Crystal & Case & Method & Remark & Result \\
\hline
H3PO4-assisted hydrolysis of the Si–O bond in the SiO2 cluster model Si(OSiH3)F2-OSiH3 in aqueous solution & with 3 extra explicit water molecules and 1 M etchant, via an associative route & ωB97M-V/C-PCM//B3LYP-D4 & this method missed its lab check & Gibbs energy of the fourth transition state relative to the separated reactants (Si-O breaks, 25 °C) 59.0 kJ/mol \\
wet-etch step in which HF and H3O⁺ cleave the Si-O bond of Si(C6H5)(OH)2-OSiH3, a cluster representing a low-κ film or a silane monolayer, in aqueous solution & 3 extra explicit H2O, [preassociated etchant] = 1 M, associative mechanism & r2SCAN-D4/SMD//B3LYP-D4 & this method missed its lab check; in ωB97M-V/SMD it lies below a neighboring minimum, so is no barrier from that side & Gibbs energy of the fourth transition state relative to the separated reactants (Si-O breaks, 25 °C) 39.1 kJ/mol \\
breaking of the Si-Ge bond in a cluster model of SiGe, SiF3-Ge(SiH3)3, on reaction with OH⁻ in the aqueous phase & with 3 extra explicit water molecules and 1 M etchant, via an associative route & LC-ωPBE-D3(BJ)/SMD//B3LYP-D4 & this method missed its lab check; in ωB97M-V/SMD it lies below a neighboring minimum, so is no barrier from that side & Gibbs energy of the fourth transition state relative to the separated reactants (H transfer, 25 °C) -42.8 kJ/mol; Gibbs energy of the fifth transition state relative to the separated reactants (H transfer, 25 °C) -47.6 kJ/mol \\
cleavage of the Si–O bond in the Ti silicate model cluster SiF3-OTi(OH)3 by aqueous OH⁻ & with 3 extra explicit water molecules and 1 M etchant, via an associative route & ωB97M-V/SMD//B3LYP-D4 & this method missed its lab check; includes the metal's uptake of water; the metal may hold too few waters; forms with a further bridge, which can be much lower, were left out & Gibbs energy of the fourth transition state relative to the separated reactants (Si-O breaks, 25 °C) -15.9 kJ/mol; Gibbs energy of the product complex relative to the separated reactants (25 °C) -54.7 kJ/mol \\
the aqueous cleavage of the Si-N bond of Si(NH2)2(OH)-NHSiH3 (a cluster model of silicon nitride) by NH2OH (by its O) & 3 further explicit waters, etchant at 1 mol/L, associative path & PBE0-D3(BJ)/SMD//B3LYP-D4 & this method missed its lab check; no saddle was found, so a constrained structure stands in for it & Gibbs energy of the fourth transition state relative to the separated reactants (Si-N breaks and H transfer, 25 °C) 49.5 kJ/mol \\
the aqueous cleavage of the Si-N bond of Si(NH2)2(OH)-NHSiH3 (a cluster model of silicon nitride) by water & 2 further explicit waters, in pure water, associative path & PBE0-D3(BJ)/SMD//B3LYP-D4 & this method missed its lab check & Gibbs energy of the fourth transition state relative to the separated reactants (Si-N breaks, 25 °C) 31.6 kJ/mol; Gibbs energy of the product complex relative to the separated reactants (25 °C) -31.9 kJ/mol \\